Computed values

Calculations on Zn₄AuCu₃ (P4/mmm, #123) with GGA-PBEsol yield a formation energy of -0.13 eV/atom.

With PET-OMat-S (machine-learned potential), we obtain for TaCu₃Se₃Te (R3m, #160) a formation energy of -0.46 eV/atom.

Calculations on SnCdAg₂Te₄ (I4̄2m, #121) with LDA (remark: doubtful: it includes the strain energy of another functional's geometry) yield a formation energy of -0.11 eV/atom.

Calculations on thortveitite-type cobalt pyroarsenate with TM (remark: doubtful: it includes the strain energy of another functional's geometry) yield a formation energy of -1.13 eV/atom.